Simulation summary

Within HSE06 on r2SCAN geometries, a Ga atom (bonded to 5 O; 3.80 Å from the defect) at an O vacancy (charge +2; the missing O was bonded to 1 In and 2 Ga; nearest metals Ga at 2.1 Å, In at 2.2 Å, Ga at 2.4 Å, Zn at 3.0 Å and Ga at 3.0 Å) in amorphous InGaZnO4 (cooled at 270 K/ps) (remark: such values missed their lab check; a learned potential made the glass; includes a lasting rearrangement of the glass) is found to have a nuclear quadrupole coupling constant C_Q of ⁷¹Ga of -20.4 MHz.